DFT results

| crystal | space group | theory | result | measured |
|---|---|---|---|---|
| Gd2S3-type Sc2O3 | - | HSE06 | calculated smallest valence-to-conduction band gap at the same k-point 4.026 eV | Sc2O3 (Ia-3): band gap = 5.7 eV |
| Cu4Ge | P4/nbm, no. 125 | HSEsol | mean atomic volume 13 Å³/atom | - |